Calculated properties

* orthorhombic ZnAg2Sc (Cmcm, orthorhombic): r²SCAN mean atomic volume 17.7 A^3/atom
* Zr3CuAl3Si2 (P-62m): TASK density of states within about 0.2 eV of the Fermi energy 0.277 states/eV per atom